Simulation summary

## amorphous InGaO_x (In/Ga = 1/2), Ga atom (bonded to 5 O; 3.80 Å from the defect) at an O vacancy (charge +2; the missing O was bonded to 3 Ga; nearest metals Ga at 1.9 Å, Ga at 2.2 Å, Ga at 2.6 Å, In at 2.8 Å and Ga at 3.1 Å)
DFT-r2SCAN results
remark: not checked against measurements; a learned potential made the glass; includes a lasting rearrangement of the glass; without the cell's charged background, about 0.2 eV higher per unit of positive charge; with the core hole its sign may differ
initial-state Ga 1s binding-energy shift (relative to its element's mean in the defect-free film): -0.16 eV
initial-state Ga 1s binding-energy shift (relative to the same atom without the defect): -0.13 eV